{"formula": "hexagonal GaN", "case": "Ru in an interstitial position, charge +1, spin 1/2, about Cs symmetry, nucleus: Ga with 4 N at 1.94 to 1.95 Å, 4.12 Å from the atom with the most spin, mean of 2 alike", "xc": "HSE06", "remark": "this charge is never the stable one; the isotropic part lacks core polarization", "⁶⁹Ga principal hyperfine coupling constant (smallest in magnitude) [MHz]": 26.9, "middle principal value of A(⁶⁹Ga) by magnitude [MHz]": 27.0, "⁶⁹Ga A-tensor eigenvalue of largest magnitude [MHz]": 29.7}
{"formula": "β-Ga2O3", "sg": "C2/m", "case": "Ca on Ga's site next to Sn on Ga's site, charge +1, spin 1/2, on the Ga site with 6 O at a mean 2.00 Å and the Ga site with 6 O at a mean 2.00 Å, about C1 symmetry, nucleus: Ga with 6 O at 1.94 to 2.08 Å, 4.38 Å from the atom with the most spin", "xc": "HSE06", "remark": "the isotropic part lacks core polarization", "⁶⁹Ga principal hyperfine coupling constant (smallest in magnitude) [MHz]": -8.37, "middle principal value of A(⁶⁹Ga) by magnitude [MHz]": -10.6, "⁶⁹Ga A-tensor eigenvalue of largest magnitude [MHz]": -10.9}